{"compound": "pyridine adsorbed on TiN(111), with a full layer of F in the places of the next N", "system": "undissociated, 1.08 molecules/nm²", "method": "vdW-DF2", "remark": "not checked against measurements; an idealized termination", "adsorption energy (negative if bound) [eV]": -0.40}
{"compound": "adsorbed Al(C2H5)3 on CoAl(110) (mixed Al/Co termination, C2H5 precoverage 4.4 nm⁻²)", "system": "0.91 nm² surface supercell", "method": "RPBE//rev-vdW-DF2", "remark": "the same calculation in rev-vdW-DF2 missed its lab check on clean surfaces; an adsorbed state may be short-lived; it may split as it lands", "adsorption energy (negative if bound) [eV]": 0.48}
{"compound": "AlMe2(OiPr) adsorbed on fluorinated rutile SnO2(110), with 4.7 terminal F and 4.7 bridging F per nm²", "system": "coverage 0.78 per nm², intact", "method": "HSE06-D3//r2SCAN+rVV10", "remark": "not checked against measurements; the program warned about an electronic state; the gap nearly closes, so it's sensitive to the cell and method; depends on the slab's thickness; counts from the monomer, though the vapour can be largely dimers; at best metastable, as a reacted form is lower in r2SCAN+rVV10", "adsorption energy (negative if bound) [eV]": -1.53}
{"compound": "AlMe2(OiPr) adsorbed on amorphous HfO2 with 6.7 F per nm²", "system": "undissociated, 0.84 molecules/nm²", "method": "HSE06-D3//r2SCAN+rVV10", "remark": "not checked against measurements; one small patch, and a learned potential made the glass; counts from the monomer, though the vapour can be largely dimers; the surface is metastable, as it has a lower form", "adsorption energy (negative if bound) [eV]": -2.96}